compound	case	method	remark	adsorption energy of the intact molecule, negative when bound [eV]
a-HfO$_{2}$ (6.7 OH/nm²)	(cyclopentadienyl)indium adsorbed on a full inhibitor layer of (dimethylamino)trimethylsilane (bound by SiMe3(NMe2) + H* → SiC3H9* + C2H7N; 2.5 per nm²), cell footprint 1.19 nm²	rev-vdW-DF2//r²SCAN+rVV10	not checked against measurements; one patch of a glass that a learned potential made	-0.54